Computed values

[LAK] LuNiC₂ [Amm2] (remark: not checked against measurements; the lattice has imaginary phonons at 295 K in one or more functionals): Fermi surface area summed over both spins = 14.4 Å⁻², mean Fermi velocity = 5.15 ×10⁵ m/s, density of states at the Fermi level = 0.208 states/(eV atom)
[PBEsol ΔSCF on r²SCAN+rVV10 geometries] amorphous HfO2 with 6.7 OH per nm², surface Hf atom (bonded to 6 O, and to O of the adsorbate; 3.3 Å below the adsorbate-free surface's top heavy atom) beside intact adsorbed benzaldehyde, coverage 0.84 per nm² (remark: its lab check passed, but had no case like this; one small patch, and a learned potential made the glass; its calibration, in a metal, may not carry over; less sure for a transition metal in a compound): core-level Hf 4f7/2 binding energy (from the vacuum level of the adsorbate-free surface, calibrated to one measured line) = 20.44 eV